At the DFT-r2SCAN level, Pb2O3 (#148) shows a conduction-band effective mass of 1.20 mₑ.
According to r²SCAN+rVV10, Al(NH3)2I3 (#12) has a conduction-band effective mass of 0.43 mₑ.
At the r²SCAN+rVV10 level, C12H20O4 (P21) shows a conduction-band effective mass of 2.20 mₑ.
According to r²SCAN+U, TlSn2VF8 (#2) has a conduction-band effective mass of 12.00 mₑ.
At the DFT-r2SCAN level, Sr2AgF6 (P-1) shows a conduction-band effective mass of 9.00 mₑ.
According to r²SCAN+rVV10, Na4SnTe4 (#19) has a conduction-band effective mass of 1.00 mₑ.
At the r²SCAN+rVV10 level, Cs2Mg2BiSb (#99) shows a conduction-band effective mass of 0.32 mₑ.
According to r²SCAN+rVV10, POF (#4) has a conduction-band effective mass of 1.70 mₑ.
According to r²SCAN+U, TlMnF6 (P-1) has a conduction-band effective mass of 2.10 mₑ.
At the r²SCAN+rVV10 level, KBiTe2 (#166) shows a conduction-band effective mass of 0.19 mₑ.
According to DFT-r2SCAN, LiMgInMo3O12 (#2) has a conduction-band effective mass of 5.10 mₑ.
At the r²SCAN+U+rVV10 level, SrPbMn2Cl8 (I-4m2) shows a conduction-band effective mass of 1.10 mₑ.